Ti4Ni4Si3Ge in Pm by RPBE (remark: doubtful: it includes the strain energy of another functional's geometry) -> ΔE_mix vs. Pnma TiNiGe and Pnma TiNiSi 0.040 meV per atom